1. O1-nickel(IV) oxide [P-3m1, trigonal]: PET-OMAD-S+D3(BJ) (machine-learned potential) (remark: without LO-TO splitting) highest phonon wavenumber at q = 0 (without LO–TO splitting) 642 cm⁻¹
2. B3 aluminum monophosphide: r²SCAN (remark: without LO-TO splitting) highest phonon wavenumber at q = 0 (without LO–TO splitting) 440 cm⁻¹ [measured: zone-centre TO phonon 54.6 meV (300 K)]